First-principles data

SiCH3 on Mo(110) by rev-vdW-DF2 => shortest interfacial Si–Mo bond, adsorbate Si to surface Mo 2.47 Å, intramolecular C–H bond length of the adsorbed species 1.10 Å, intramolecular C–Si bond length of the adsorbed species 1.89 Å
adsorbed SiClCH3 on Si-terminated Mo5Si3(110) by rev-vdW-DF2 => shortest interfacial Si–Mo bond, adsorbate Si to surface Mo 2.52 Å, intramolecular C–H bond length of the adsorbed species 1.10 Å, intramolecular C–Si bond length of the adsorbed species 1.88 Å, intramolecular Si–Cl bond length of the adsorbed species 2.12 Å